Simulation summary

## ScPdAs [P-62m]
DFT-r2SCAN results
shear modulus: 56 GPa

## Mg3B5C [P-62m]
DFT-PBE results
B0: 159 GPa

## RaSr2Cl6 [Immm]
r2SCAN0 results
calculated Eg: 7.52 eV

## KLiPdS2 [C2/m]
r2SCAN+rVV10 results
magnetic moment per atom: 0.00 μB per atom

## InAlSe3 [Cc]
DFT-r2SCAN results
magnetic moment per atom: 0.00 μB per atom

## Mn3Fe2O8 [C2/m]
r2SCAN+U results
mass per unit volume: 4.47 g/cm^3
energy relative to competing phases: 39 meV per atom

## Fe2Co4AlAs [P4/mmm], transition: Curie
PBE linear response, mean field results
mean-field TC from linear-response exchange parameters: 1583 K

## Ti2TaN3 [Immm]
DFT-r2SCAN results
mass per unit volume: 8.92 g/cm^3
energy relative to competing phases: 89 meV per atom
cohesive energy (E_coh): 6.94 eV atom⁻¹
DOS at EF: 0.43 per eV per atom

## rock-salt LaSb
DFT-r2SCAN results
B0: 55 GPa
experiment: bulk modulus 71.5 GPa

## Ti4FeB6 [Cmmm], compare: mixture
BEEF-vdW results
formation energy calculated with the BEEF-vdW functional: -0.918 eV atom⁻¹
BEEF-vdW ensemble spread in E_form: 0.080 eV atom⁻¹
uncertainty in the energy above the competing-phase mixture: 8 meV per atom
share of ensemble functionals that energetically favor it over the mixture of competing phases: 1 %

## Mn2Fe7Pt3Si8 [P4/mmm]
DFT-PBE results
mass per unit volume: 9.12 g/cm^3
energy relative to competing phases: 73 meV per atom
cohesive energy (E_coh): 5.21 eV atom⁻¹
DOS at EF: 0.20 per eV per atom

## BeMnAlO4 [Pnma]
r2SCAN+U results
mean atomic volume: 8.8 Å^3/atom

## LaCl [R-3m]
r2SCAN+rVV10 results
mass per unit volume: 4.38 g/cm^3
energy relative to competing phases: 131 meV per atom
cohesive energy (E_coh): 4.59 eV atom⁻¹
DOS at EF: 0.24 per eV per atom

## LiYBi2 [P4/nmm]
DFT-r2SCAN results
shear modulus: 26 GPa
tensile modulus: 66 GPa

## Si3As4Te3 [R3m]
r2SCAN+rVV10 results
magnetic moment per atom: 0.00 μB per atom

## CrB-type VB
DFT-PBE results
formation energy per atom: -0.86 eV atom⁻¹
experiment: formation enthalpy -138.49 kJ/mol, or -0.71768 eV/atom (298 K)

## florenskyite (TiFeP)
DFT-PBEsol results
magnetic moment per atom: 0.00 μB per atom

## CsAuO [I4/mmm]
r2SCAN with spin-orbit coupling results
VB-edge spin splitting Δv from r2SCAN: 0.000 meV
r2SCAN Rashba coefficient αR at the valence band maximum: 0.00 eV Å
conduction-band-edge spin splitting calculated with r²SCAN: 0.000 meV
Rashba parameter at the conduction band minimum (r2SCAN): 0.00 eV Å
ΔE_valley (VBM, r2SCAN): 0.000 meV

## K3Ag2Te6 [I4/mmm]
r2SCAN+rVV10 results
formation energy per atom: -0.60 eV atom⁻¹

## RbAuI2 [R-3m]
DFT-PBE results
mass per unit volume: 3.48 g/cm^3
energy relative to competing phases: 18 meV per atom
cohesive energy (E_coh): 2.40 eV atom⁻¹

## Sm2O3 [P6322]
DFT-r2SCAN results
mass per unit volume: 6.92 g/cm^3
energy relative to competing phases: 437 meV per atom
experiment: Sm2O3 (phase not stated): density 7.43 g/cm³ (288 K, pycnometry)

## MgNi3H [Pm-3m]
DFT-r2SCAN results
largest local moment: 0.32 μ_B
net magnetization: 0.19 T
magnitude of the spin polarisation P at the Fermi energy: 80 %
E(lowest non-FM order) − E(FM): 21 meV per magnetic atom

## CaEu2H6 [I4/mmm]
r2SCAN+U, with Eu²⁺ and U = 5 eV results
energy position of the first unoccupied 4f state from r²SCAN+U: 9.0 eV
r2SCAN+U energy of the highest occupied 4f state: -1.0 eV

## TiNbO4 [I4_1md]
r2SCAN+U results
mass per unit volume: 4.97 g/cm^3
energy relative to competing phases: -11 meV per atom

## CaMoF6 [R-3]
r2SCAN+U results
mean atomic volume: 16.3 Å^3/atom

## Cd3MnSe4 [Pmn2_1]
DFT-r2SCAN results
magnetic moment per atom: 0.00 μB per atom

## Cs3MgH5 [I4/mcm]
DFT-HSE06 results
calculated smallest valence-to-conduction band separation at the same k-point: 3.54 eV

## BaZnSb2 [I4/mmm]
DFT-PBE results
mean atomic volume: 30.6 Å^3/atom

## Ba4MnNbO8 [Cmmm]
r2SCAN+U results
mass per unit volume: 6.17 g/cm^3
energy relative to competing phases: -42 meV per atom

## NiFe2O4 [Imma]
DFT-r2SCAN results
formation energy per atom: -1.55 eV atom⁻¹
experiment: NiFe2O4 (trevorite, Fd-3m): formation enthalpy -1070.5 kJ/mol (298 K)

## La3Mn2N5 [Immm]
r2SCAN linear response, mean field results
T_N^MFA (linear response): 848 K

## UNi2Si2 [P4/nmm]
DFT-r2SCAN results
shear modulus: 82 GPa
tensile modulus: 208 GPa